Simulation summary

Compound	Symmetry	System	Method	Remark	Result
hexagonal GaN	-	complex of the F interstitial and a Ca-on-Ga substitution, charge -1, spin 1/2, about C1 symmetry, nucleus: Ga with 4 N at 1.93 to 1.97 Å, 1.97 Å from the atom with the most spin	hybrid DFT (HSE06)	-	quadrupole coupling eQVzz/h of ⁶⁹Ga 20.1 MHz; field-gradient asymmetry η 0.73; net spin on the atom (in its Voronoi cell) -0.007 electrons; net s spin on the atom (in its PAW sphere) -0.005 electrons; net p spin on the atom (in its PAW sphere) -0.011 electrons; net d spin on the atom (in its PAW sphere) 0.005 electrons
TaN	#187	(10-10) cleavage through a layer of substitutional Mn on Ta sites, WC-type structure, 2.95 Mn per nm² or 1 per 4 primitive surface cells, neutral cell, cleaved between planes 1.70 Å apart, N-terminated on one side and Ta-terminated on the other	DFT (r2SCAN)	r2SCAN probably overstates the clean faces' magnetism	largest atomic magnetic moment (at a rigid opening of 0.25 Å) 3.45 μB; largest atomic magnetic moment (at a rigid opening of 0.45 Å) 3.50 μB; largest atomic magnetic moment (at a rigid opening of 0.53 Å) 3.52 μB; largest atomic magnetic moment (at a rigid opening of 0.65 Å) 3.54 μB; largest atomic magnetic moment (at a rigid opening of 0.9 Å) 3.59 μB; largest atomic magnetic moment (at a rigid opening of 1.4 Å) 3.71 μB
sapphire (Al2O3)	-	complex of the H interstitial and an Y-on-Al substitution, charge +1, atom: Y with 7 O at 2.04 to 3.06 Å, part of the defect	r2SCAN ΔSCF	such values missed their lab check, which had only other elements	core-level Y 3d binding-energy shift (relative to Y on Al's site at charge 0) 0.66 eV; initial-state part of the Y 3d shift (relative to Y on Al's site at charge 0) 0.65 eV; final-state (screening) part of the Y 3d shift (relative to Y on Al's site at charge 0) 0.01 eV
amorphous In-Ga-Zn-O (In:Ga:Zn = 3:2:1)	-	O atom (bonded to 3 In and 1 Ga; to 2 In and 1 Ga without the defect; 3.96 Å from the defect) at interstitial H (charge -1; as a hydroxyl; nearest metals Ga at 2.3 Å, Ga at 2.5 Å, In at 2.6 Å, In at 3.1 Å and In at 3.2 Å)	LAK on r2SCAN geometries	such values missed their lab check; a learned potential made the glass; metals trap two of the electrons, and in HSE06 such forms are almost never as stable as charge +1; includes a lasting rearrangement of the glass	quadrupole coupling C_Q of ¹⁷O -1.88 MHz
amorphous In-Ga-Zn-O (In:Ga:Zn = 2:1:3)	-	O atom (bonded to 1 In and 2 Zn at 1.90 to 2.12 Å), melt-quench model no. 6, without defects	LAK on r2SCAN geometries	such values missed their lab check; a learned potential made the glass	quadrupole coupling C_Q of ¹⁷O 3.54 MHz
a-In-Ga-O (cation ratio In:Ga = 2:1)	-	In atom (bonded to 6 O; 2.73 Å from the defect) at interstitial H (charge +1; as a hydroxyl; nearest metals In at 2.5 Å, In at 2.7 Å, In at 2.7 Å, In at 2.8 Å and In at 2.9 Å)	LAK on r2SCAN geometries	such values missed their lab check, which had only other elements; a learned potential made the glass	quadrupole coupling C_Q of ¹¹⁵In -244 MHz
a single Mn adatom at a B step (with a triangular microfacet) of Ir(111)	-	-	r2SCAN+rVV10	-	distance to the nearest Ir atom (at the step's foot) 2.55 Å; Bader charge (at the step's foot) 0.88 e; magnitude of its Hirshfeld spin moment (at the step's foot) 4.33 μB
single-layer PtS2 stacked on polar single-layer CuGaP2Se6	-	(√3×√3)R30° on (1×1), polar layer strained to fit, with PtS2 on its Cu-free face and its dipole pointing away from that face	HSE06-D3(BJ) on r2SCAN+rVV10 geometries	not checked against measurements; the polarity is only the starting one, as the polar layer doesn't keep both	electrostatic potential step (vacuum above minus below) -0.268 V
m-Hf0.5Zr0.5O2 (-111) slab in vacuum (P21/c, 6 cation layers)	-	alternating Hf/Zr cation planes, unpassivated, 2 Sc_Hf + 1 V_O per 44 Å² surface cell, dopants in the subsurface (second) cation layer	r2SCAN+rVV10	not checked against measurements; includes a move of the O vacancy to the surface	mean change on doping in the bond vectors of cation layer 1 (counted from the face near the dopants) 0.82 Å; mean change on doping in the bond vectors of cation layer 2 (counted from the face near the dopants) 0.34 Å; mean change on doping in the bond vectors of cation layer 3 (counted from the face near the dopants) 0.16 Å; mean change on doping in the bond vectors of cation layer 4 (counted from the face near the dopants) 0.08 Å; mean change on doping in the bond vectors of cation layer 5 (counted from the face near the dopants) 0.04 Å; mean change on doping in the bond vectors of cation layer 6 (counted from the face near the dopants) 0.03 Å
In4NiCa	#63	(001) single crystal, in-plane transport perpendicular to [100], fully diffuse surface scattering (p = 0)	r2SCAN + a Boltzmann size-effect model	not checked against measurements; its bulk resistivity comes from a calculation that missed its lab check	square-wire resistivity at 295 K (5 nm wide) 55.9 μΩ cm; square-wire resistivity at 295 K (10 nm wide) 39.3 μΩ cm; square-wire resistivity at 295 K (20 nm wide) 30.4 μΩ cm
F-covered α-cristobalite SiO2(101), 4.9 F per nm²	-	ligand transfer F* + SnCl4 → Cl* + SnFCl3, which hands Cl to a top Si atom (originally bonded to 3 O and 1 F), A = 1.63 nm² per surface cell	transition-state theory on HSE06-D3(BJ)//r2SCAN+rVV10	r2SCAN+rVV10 missed its lab check on barriers	log10 of the rate of crossing the barrier in s⁻¹ (from the gas at 1 Torr, per free site, 150 °C) -14.5; log10 of the rate of crossing the barrier in s⁻¹ (from the gas at 1 Torr, per free site, 250 °C) -11.7; log10 of the rate of crossing the barrier in s⁻¹ (from the gas at 1 Torr, per free site, 350 °C) -9.7; log10 of the rate constant of crossing the barrier in s⁻¹ (from the adsorbed state, 150 °C) -7.8; log10 of the rate constant of crossing the barrier in s⁻¹ (from the adsorbed state, 250 °C) -4.2; log10 of the rate constant of crossing the barrier in s⁻¹ (from the adsorbed state, 350 °C) -1.7
two-layer MoSSe stack with atomic planes S, Mo, Se, Se, Mo, S from bottom to top, under interlayer sliding from AbA BcB into AbA CaC stacking	-	+4% in-plane biaxial strain, sites labeled bottom to top, uppercase for anions and lowercase for cations	optB86b-vdW	the same calculation in r2SCAN+rVV10 missed its lab check; sensitive to the choice of valence shells	width of a shear domain wall (Frenkel-Kontorova model) 3.38 nm
clean Ru(10-10) surface after uptake of 17.4 N atoms/nm²	-	A = 0.92 nm² per surface cell	r2SCAN+rVV10	a rebuilt layer, which a real surface needn't reach; from a provisional projection; r2SCAN+rVV10's magnetism here may be an artefact	mean ICOHP of the intact back bonds to Ru before the modification (lifted surface Ru bonded to 3 N of the added atoms) -1.68 eV; mean ICOHP of the intact back bonds to Ru after the modification (lifted surface Ru bonded to 3 N of the added atoms) -0.83 eV
wurtzite InN	#186	O interstitial, 1 × 10²⁰ cm⁻³ defects in the +1 charge state, 1 unpaired electron each, excluding scattering by free carriers	r2SCAN + T-matrix and Boltzmann transport	this method missed its lab check on dopants that give free carriers; the defect's scattering is probably a little low; leaves out scattering by the defect's spin or reorientation; rough, as an atom is too loosely held to be harmonic	mean phonon-defect scattering rate from the force-constant change alone (0.5 THz) 0.019 ns⁻¹; mean phonon-defect scattering rate from the force-constant change alone (1 THz) 0.45 ns⁻¹; mean phonon-defect scattering rate from the force-constant change alone (1.5 THz) 4.8 ns⁻¹; mean phonon-defect scattering rate from the force-constant change alone (2 THz) 45 ns⁻¹; mean phonon-defect scattering rate from the force-constant change alone (3 THz) 54 ns⁻¹; mean phonon-defect scattering rate from the force-constant change alone (4 THz) 36 ns⁻¹
AlGa7As8	#216	Ag-on-Ga substitution, ordered alloy, 24g site, 4 As neighbours at a mean 2.46 Å	r2SCAN with HSE06 band edges	-	highest stable charge 0.00 e; lowest stable charge -2 e
monoclinic ZrO2(-111) hydroxylated to 4.5 bridged OH groups/nm²	-	C atom (in C9H17N2Zr; bonded to 3 H and N; one of 4 alike) of the adsorbed product of the step O-H* + ZrCp(NMe2)3 → O-Zr(C5H5)(NMe2)2* + HNMe2, at a coverage of 0.75/nm²	r2SCAN ΔSCF on r2SCAN+rVV10 geometries	not checked against measurements; the product may have lower forms	initial-state part of the C 1s shift (relative to C bonded to 3 H and N in gaseous ZrCp(NMe2)3) 0.35 eV
a-In-Zn-O (cation ratio In:Zn = 1:3)	-	O atom (bonded to 4 Zn; 3.70 Å from the defect) at interstitial H (charge +1; as a hydroxyl; nearest metals Zn at 2.2 Å, Zn at 2.3 Å, Zn at 2.5 Å, Zn at 2.7 Å and Zn at 2.7 Å)	HSE06 on r2SCAN geometries	such values missed their lab check; a learned potential made the glass	quadrupole coupling C_Q of ¹⁷O -2.16 MHz
Ti(CH3)Cl3 + AlH(CH3)2 → TiHCl3 + Al(CH3)3 (gas-phase ligand exchange)	-	-	ωB97X-D3(BJ)	-	Ti-C distance (reacting bond in the first reactant) 2.01 Å; Ti-C Mayer bond order (reacting bond in the first reactant) 1.20; Hirshfeld charge on the Ti in the first reactant 0.45 e; Al-H distance (reacting bond in the second reactant) 1.59 Å; Al-H Mayer bond order (reacting bond in the second reactant) 0.94; Hirshfeld charge on the Al in the second reactant 0.55 e
a-In-Ga-O (cation ratio In:Ga = 1:2)	-	O atom (bonded to 1 In and 2 Ga at 1.80 to 2.21 Å), melt-quench model no. 6, without defects	LAK on r2SCAN geometries	such values missed their lab check; a learned potential made the glass; the sign means little, as η is near 1	quadrupole coupling C_Q of ¹⁷O -4.63 MHz
Al3Nb	#139	Sb-on-Nb substitution	PBEsol on r2SCAN geometries	not checked against measurements	solution energy (against bulk Sb and bulk Nb) 4.83 eV
a-In-Ga-O (cation ratio In:Ga = 1:1)	-	Ga atom (bonded to 4 O; 3.38 Å from the defect) at an O vacancy holding two H (charge 0; as two H on metals; the missing O was bonded to 3 Ga; nearest metals Ga at 1.6 Å, Ga at 2.1 Å, Ga at 2.4 Å, In at 3.3 Å and Ga at 3.4 Å)	HSE06 on r2SCAN geometries	such values missed their lab check; a learned potential made the glass; includes a lasting rearrangement of the glass	quadrupole coupling C_Q of ⁷¹Ga 13.4 MHz
2H-AlN	-	complex of an O-on-N substitution and a Ca-on-Al substitution, charge +1, spin 1/2, about C1 symmetry, nucleus: Al with 4 N at 1.85 to 1.90 Å, 1.9 Å from the atom with the most spin	hybrid DFT (HSE06)	-	quadrupole coupling eQVzz/h of ²⁷Al 6.15 MHz; field-gradient asymmetry η 0.78; net spin on the atom (in its Voronoi cell) -0.004 electrons; net s spin on the atom (in its PAW sphere) -0.003 electrons; net p spin on the atom (in its PAW sphere) -0.006 electrons; net d spin on the atom (in its PAW sphere) 0.003 electrons
homogeneous gas-phase protolytic reaction between SnHCl3 and H2 producing SnH2Cl2 and HCl	-	-	PBE0-D3(BJ)//ωB97X-D3(BJ)	-	reaction enthalpy at 298 K 64.7 kJ/mol
Si2N2O	Cmc21	vanadium (V, which isn't a vacancy) on Si's site, charge 0, spin 1/2, about C1 symmetry, nucleus: O with 1 Si at 1.62 Å and 1 V at 1.75 Å, 1.75 Å from the atom with the most spin	DD-PBE0 on HSE06 geometries	-	isotropic ¹⁷O hyperfine coupling a 5.88 MHz; axial ¹⁷O hyperfine coupling b (A∥ = a + 2b) -3.46 MHz; quadrupole coupling eQVzz/h of ¹⁷O -3.09 MHz; net spin on the atom (in its Voronoi cell) 0.006 electrons